DFT results

formula & system & method & remark & result \\
\hline
adsorbate-free Al (111) facet & surface Al atom (bonded to 9 Al, and to C of the adsorbate; 0.1 Å above the adsorbate-free surface's top heavy atom) beside the adsorbed product of the step CoCp(CO)2 → Co(C5H5)(CO)* + CO*, adsorption density 0.91 nm⁻² & r²SCAN on r²SCAN+rVV10 geometries & the product may have lower forms & Bader effective charge of aluminum in the ground state 0.62 e; Bader atomic charge q(Al) in the core-hole final state, hole charge counted -0.72 e \\
amorphous Al$_{2}$O$_{3}$ surface with OH at an areal density of 7.2 nm⁻² & surface Al atom (bonded to 4 O, and to N of the adsorbate; 1.8 Å below the adsorbate-free surface's top heavy atom) beside intact adsorbed Zr(NMe2)4, adsorption density 0.45 nm⁻² & r²SCAN on r²SCAN+rVV10 geometries & one small patch, and a learned potential made the glass; the surface is metastable, as it has a lower form; at best metastable, as a reacted form is lower & Bader effective charge of aluminum in the ground state 2.50 e; Bader atomic charge q(Al) in the core-hole final state, hole charge counted 2.90 e \\
AlN(10$\bar{1}$0) (clean surface) & surface Al atom (bonded to 3 N, and to Cl of the adsorbate; level with the adsorbate-free surface's top heavy atom; Al-N 1.88 to 1.94 Å, Al-adsorbate Cl 2.33 Å; one of 2 alike) beside the adsorbed product of the step TiCl4 → TiCl3* + Cl*, adsorption density 1.08 nm⁻² & r²SCAN on r²SCAN+rVV10 geometries & the product may have lower forms & Bader effective charge of aluminum in the ground state 2.40 e; Bader atomic charge q(Al) in the core-hole final state, hole charge counted 2.56 e; range (max − min) of Al 2p3/2 shifts over like atoms in the initial-state approximation 0.16 eV \\